## Co₄Pt₅ in I4/mmm
GGA-PBEsol results
bulk modulus B0: 252 GPa

## ZnCdO2 in P4/mmm
HSE results
remark: without LO-TO splitting
highest phonon wavenumber at q = 0 (without LO–TO splitting): 488 1/cm

## RbMg₄P₂As in P4/mmm
GGA-PBEsol results
static dielectric constant κ: 15.6

## LaIrAs in I4₁md, +2% (100) biaxial strain
r²SCAN results
DOS near EF (about ±0.2 eV): 0.535 states/eV per atom
strain energy: 9.383 meV atom⁻¹
average in-plane normal stress (+ tensile, − compressive): 3.322 GPa

## ZnSiO3 in Pm-3m
GGA-PBEsol results
Voigt-Reuss-Hill Poisson ratio ν_VRH: 0.300
longitudinal acoustic velocity (polycrystalline average): 8.652 km/s
polycrystalline transverse sound velocity: 4.625 km/s
Debye temperature derived from elastic moduli: 750.2 K

## RuRhZnSn in F-43m
optB88-vdW results
average volume per atom: 15.7 Å³/atom

## SnB₂TiSe₆ in R-3
SevenNet-l3i5 (machine-learned potential) results
average volume per atom: 24.5 Å³/atom

## OsPt5 in Cmmm
SOGGA11 results
DOS near EF (about ±0.2 eV): 1.298 states/eV per atom

## TiTaNbRh in F-43m
rSCAN results
DOS near EF (about ±0.2 eV): 0.922 states/eV per atom

## LaHf₂Cd₃In₆ in C2/m, in the unit cell of LaHf₂Zn₃In₆
r²SCAN results
lowest ω_opt(Γ) (< 0 if imaginary): 68.10 1/cm

## Ba2CuO2F in R-3m, +2% biaxial strain in the (0001) plane, other dimensions held
r²SCAN results
lowest ω_opt(Γ) (< 0 if imaginary): 46.38 1/cm
one-third of the trace of the high-frequency dielectric tensor: 3.418
direction-averaged n(0): 1.849
birefringence n∥ − n⊥ relative to the optic axis: -0.132

## Mg2CdZnS4 in Amm2
OFR2 results
average volume per atom: 22.1 Å³/atom

## NiPt₂Au₉ in C2/m, +1.5% (001) biaxial strain
HSE results
average volume per atom: 16.8 Å³/atom

## Li₂BaSe₂ in P-3m1
GGA-PBEsol results
calculated min. direct gap: 2.787 eV

## Ba₅SrSSe₃Te₂ in Cm
vdW-DF-C09 results
orientationally averaged effective hole mass (harmonic average): 0.454 mₑ

## CaWSeO₃ in P1
WC results
remark: doubtful: it includes the strain energy of another functional's geometry
mixing energy relative to CaWO₄ and CaWSe₄ in the I41/a structure: 103.3 meV atom⁻¹

## ScTiSnN in P63mc
GGA-PBEsol results
average volume per atom: 15.2 Å³/atom

## Ba₄SbCl₅ in Immm
GGA-PBEsol results
remark: doubtful
me*: 0.43 mₑ

## Ag₂ZnSnS₄ in I-42m, +1.5% (001) biaxial strain
GW (G0W0 from r2SCAN) results
calculated band gap: 1.29 eV

## tetragonal BaO2 in I4/mmm, +1.2% shear strain between [001] and [110]
r²SCAN results
strain energy: 0.232 meV atom⁻¹
τ_shear: 0.377 GPa

## ordered ZnS₀.₂Te₀.₈ in R3m
HSE results
calculated min. direct gap: 1.443 eV

## GaAl₂N₃ in P4/nmm, at 5 GPa
PET-OMAD-S (machine-learned potential) results
Tr(κL)/3 at room temperature: 24.33 W/m-K
lattice thermal conductivity perpendicular to the c axis at room temperature: 26.63 W/m-K
κL along the c axis at room temperature: 19.72 W/m-K
average lattice thermal conductivity of the isotopically pure crystal at room temperature: 24.48 W/m-K

## BeZn3S4 in P3m1
GGA-PBEsol results
calculated min. direct gap: 2.572 eV

## ordered Mo₀.₂₅W₀.₇₅ in Immm, -1% (010) biaxial strain
r2SCAN+SOC results
DOS near EF (about ±0.2 eV): 0.423 states/eV per atom
mean Fermi speed: 7.327 10⁵ m/s
strain energy: 5.784 meV atom⁻¹
average in-plane normal stress (+ tensile, − compressive): -5.858 GPa

## ScInN2 in C2/m
HSE results
calculated band gap: 2.57 eV

## MgGa2S3Se in P1, on the lattice of CdGa2S3Se
r2SCANh results
calculated band gap: 3.60 eV

## LuAuGe in P63mc, +1% uniaxial strain along [1-100]
HSE results
DOS near EF (about ±0.2 eV): 0.104 states/eV per atom

## PdS₂Cl₆ in P-1, at 3 GPa
r2SCAN+D3(BJ) results
remark: doubtful: it relaxed to a cell whose proportions differ from the given one's by over 8%; without LO-TO splitting
highest phonon wavenumber at q = 0 (without LO–TO splitting): 506 1/cm

## Ti₂Cu₃Ag in P-6m2
HSE results
formation enthalpy: 0.05 eV atom⁻¹

## NiSi2P3 in Imm2
MACE-MPA-0 (machine-learned potential) results
average volume per atom: 17.2 Å³/atom

## chalcopyrite ZnSiN₂
GGA-PBEsol results
static dielectric constant κ: 9.6

## Y₃ScC₂ in R-3m
r²SCAN results
formation enthalpy: -0.49 eV atom⁻¹